Calculated properties

* the gas-phase reaction MoO(OtBu)4 → MoO(OtBu)3 + OtBu: a collision-limit estimate on ωB97M-V//PBE0-D3(BJ) (remark: not checked against measurements) log10 of the upper-bound first-order rate constant (s⁻¹) in the high-pressure limit at 200 °C -4.3, log10 of the upper-bound first-order rate constant (s⁻¹) in the high-pressure limit at 300 °C 0.1, log10 of the upper-bound first-order rate constant (s⁻¹) in the high-pressure limit at 400 °C 3.3